Task: estimate the r2SCAN meta-GGA result for Li2BaSi in Pmmn, orthorhombic.
Answer: interband imaginary permittivity ε″ at 0.5 eV 0.68, interband imaginary permittivity ε″ at 0.75 eV 2.0, interband imaginary permittivity ε″ at 1 eV 2.9, interband imaginary permittivity ε″ at 1.25 eV 6.7, interband imaginary permittivity ε″ at 1.5 eV 16 and interband imaginary permittivity ε″ at 2 eV 14

Q: What does r2SCAN meta-GGA give for CaMgAu4Sn2 in R-3m, rhombohedral?
A: The interband imaginary permittivity ε″ at 3 eV is 11 and the interband imaginary permittivity ε″ at 5 eV is 4.4.

Q: What does r2SCAN meta-GGA give for Mg3In in P6_3/mmc, hexagonal?
A: The interband imaginary permittivity ε″ at 0.5 eV is 110, the interband imaginary permittivity ε″ at 0.75 eV is 79, the interband imaginary permittivity ε″ at 1 eV is 48, the interband imaginary permittivity ε″ at 1.25 eV is 62, the interband imaginary permittivity ε″ at 1.5 eV is 33 and the interband imaginary permittivity ε″ at 2 eV is 21.

Task: estimate the r²SCAN+rVV10 result for HgSnBi2 in R-3m.
Answer: interband imaginary permittivity ε″ at 0.5 eV 124, interband imaginary permittivity ε″ at 0.75 eV 43, interband imaginary permittivity ε″ at 1 eV 72, interband imaginary permittivity ε″ at 1.25 eV 54, interband imaginary permittivity ε″ at 1.5 eV 27 and interband imaginary permittivity ε″ at 2 eV 14

Task: estimate the r2SCAN meta-GGA result for Sr3Ac2N4 in C2/m, monoclinic.
Answer: interband imaginary permittivity ε″ at 3 eV 4.8 and interband imaginary permittivity ε″ at 5 eV 4.6

Task: estimate the r2SCAN meta-GGA result for La3In2Ge in P-3m1.
Answer: interband imaginary permittivity ε″ at 3 eV 12 and interband imaginary permittivity ε″ at 5 eV 6.9

Task: estimate the r2SCAN meta-GGA result for La2Ru2Cu in C2/c, monoclinic.
Answer: interband imaginary permittivity ε″ at 3 eV 19 and interband imaginary permittivity ε″ at 5 eV 7.6

Task: estimate the r2SCAN meta-GGA result for Sc3Zr2N4 in R-3m.
Answer: interband imaginary permittivity ε″ at 3 eV 3.1 and interband imaginary permittivity ε″ at 5 eV 5.0

Q: What does r2SCAN meta-GGA give for LaAuIn5 in P4/mmm, tetragonal?
A: The interband imaginary permittivity ε″ at 0.5 eV is 93, the interband imaginary permittivity ε″ at 0.75 eV is 66, the interband imaginary permittivity ε″ at 1 eV is 37, the interband imaginary permittivity ε″ at 1.25 eV is 33, the interband imaginary permittivity ε″ at 1.5 eV is 33 and the interband imaginary permittivity ε″ at 2 eV is 22.

Task: estimate the r²SCAN+rVV10 result for InSn4Te5 in Immm, orthorhombic.
Answer: interband imaginary permittivity ε″ at 3 eV 16 and interband imaginary permittivity ε″ at 5 eV 2.7

Q: What does r2SCAN meta-GGA give for BaRhIn3 in Cmmm, orthorhombic?
A: The interband imaginary permittivity ε″ at 0.5 eV is 51, the interband imaginary permittivity ε″ at 0.75 eV is 42, the interband imaginary permittivity ε″ at 1 eV is 36, the interband imaginary permittivity ε″ at 1.25 eV is 27, the interband imaginary permittivity ε″ at 1.5 eV is 20 and the interband imaginary permittivity ε″ at 2 eV is 14.

Q: What does r2SCAN meta-GGA give for PdAlSi in F-43m, cubic?
A: The interband imaginary permittivity ε″ at 0.5 eV is 30, the interband imaginary permittivity ε″ at 0.75 eV is 5.9, the interband imaginary permittivity ε″ at 1 eV is 2.2, the interband imaginary permittivity ε″ at 1.25 eV is 1.3, the interband imaginary permittivity ε″ at 1.5 eV is 1.0 and the interband imaginary permittivity ε″ at 2 eV is 2.5.

Task: estimate the r2SCAN meta-GGA result for Y3MgCo2 in P4/mmm.
Answer: interband imaginary permittivity ε″ at 0.5 eV 39, interband imaginary permittivity ε″ at 0.75 eV 30, interband imaginary permittivity ε″ at 1 eV 22, interband imaginary permittivity ε″ at 1.25 eV 18, interband imaginary permittivity ε″ at 1.5 eV 14 and interband imaginary permittivity ε″ at 2 eV 18

Q: What does r2SCAN meta-GGA give for TaFe4Ir in F-43m?
A: The interband imaginary permittivity ε″ at 0.5 eV is 87, the interband imaginary permittivity ε″ at 0.75 eV is 75, the interband imaginary permittivity ε″ at 1 eV is 40, the interband imaginary permittivity ε″ at 1.25 eV is 28, the interband imaginary permittivity ε″ at 1.5 eV is 32 and the interband imaginary permittivity ε″ at 2 eV is 31.

Task: estimate the r2SCAN meta-GGA result for BaMg6In4 in P-6m2, hexagonal.
Answer: interband imaginary permittivity ε″ at 0.5 eV 59, interband imaginary permittivity ε″ at 0.75 eV 54, interband imaginary permittivity ε″ at 1 eV 45, interband imaginary permittivity ε″ at 1.25 eV 40, interband imaginary permittivity ε″ at 1.5 eV 35 and interband imaginary permittivity ε″ at 2 eV 33

Task: estimate the r2SCAN meta-GGA result for La4InGa2 in R-3m, rhombohedral.
Answer: interband imaginary permittivity ε″ at 0.5 eV 67, interband imaginary permittivity ε″ at 0.75 eV 45, interband imaginary permittivity ε″ at 1 eV 35, interband imaginary permittivity ε″ at 1.25 eV 33, interband imaginary permittivity ε″ at 1.5 eV 27 and interband imaginary permittivity ε″ at 2 eV 20